Computed values

Formula & Symmetry & Functional & Result \\
\hline
BaInLaS$_4$ & P2$_1$/m, #11 & HSE06 & theoretical band gap 2.5 eV \\
C6H15ClN2S & P-1 & r2SCAN+rVV10 & shear modulus 4.4 GPa; Young's modulus 11.8 GPa; Poisson ratio 0.36; density 1.33 g/cm³; hydrostatic bulk modulus 13.1 GPa; universal anisotropy index 8.1 \\